Simulation summary

Q: What does PBE0@PBE give for a sheet of InGaSe2 [R3m] (1 layer) (remark: doubtful)?
A: The IP is 6.88 eV.

Task: estimate the GGA-PBE result for v(Al)⁰ in tetragonal LaAlO₃ (lanthanum aluminate) [I4/mcm] (simulation box of 40 atoms).
Answer: mean outward displacement of first-shell atoms from the defect site 0.124 angstrom and maximum host-atom displacement 0.169 angstrom

Q: What does RPBE give for the (110) facet of cubic Mg₂Si (magnesium silicide) [Fm3̄m] (d_slab = 6.7 Å) (remark: doubtful: it includes the strain energy of another functional's geometry)?
A: The surface energy γ is 0.80 J m-2.

Task: estimate the revPBE result for a (110)-oriented tetragonal Cd₂SSe surface [P4/mmm] (d_slab = 8.3 Å).
Answer: calculated E_gap 0.00 eV